Computed values

α-SnO by HSE -> calculated band gap 2.0 eV; vs experiment: band gap 0.7 eV
triclinic Sc₅Te₂ (P1̄, no. 2), no spin by r²SCAN -> volume 24 Å³/atom
trigonal Bi₄Sb₂Se₃ (P3̄m1, no. 164) by HSE -> calculated band gap 0.7 eV
hexagonal LiBC (P6₃/mmc, no. 194) by r2SCAN+rVV10 -> formation energy -0.5 eV/atom